Calculated properties

orthorhombic Ba<sub>2</sub>CuO<sub>3</sub> (Immm), uniaxial [010] strain of +2.4%, laterally clamped; PET-OMAD-S (machine-learned potential); total energy per atom referenced to zero strain 3.857 meV atom⁻¹; axial stress under uniaxial loading (tensile positive) 3.107 GPa